Calculated properties

Formula & Space group & Case & Method & Strain energy E$_{s}$ [meV atom⁻¹] \\
\hline
stannite Cu$_{2}$HgSnSe$_{4}$ & No. 121 & +4.5% uniaxial deformation along [001], cell otherwise fixed & GGA-PBEsol & 10.76 \\